Computed values

CaCd2P2 [P-3m1] was studied in r2SCAN, where its gap slope with pressure equals 55.8 meV/GPa, its calculated gap slope with log volume equals -3.44 eV, its calculated least direct gap slope with log volume equals -3.44 eV and its hydrostatic bulk modulus equals 61.7 GPa.

Within r2SCAN, nickel copper oxide (Ni3CuO) [Pm-3m, No. 221] is found to have a shear modulus of 61.2 GPa, a Young's modulus of 165 GPa, a Poisson ratio of 0.34, a density of 8.09 g/cm³, a hydrostatic bulk modulus of 176 GPa and a universal anisotropy index of 0.73.